r²SCAN+U gives Cr2Mn3Ca2Ba7O20 [C2/m] an electrons per atom (filled shells, Ba 5p) of 5.9, a band centre from the valence band top (filled shells, Ba 5p) of -11.48 eV, an electrons per atom (filled shells, Mn 3d) of 4.8, a band centre from the valence band top (filled shells, Mn 3d) of -3.84 eV, an electrons per atom (filled shells, Cr 3d) of 4.0 and a band centre from the valence band top (filled shells, Cr 3d) of -4.99 eV.
r2SCAN predicts that PuUN2 [R-3m] has a colour CIELAB (L*) of 72, a colour CIELAB (a*) of -7, a colour CIELAB (b*) of 8 and a colour CIELAB (C*) of 10.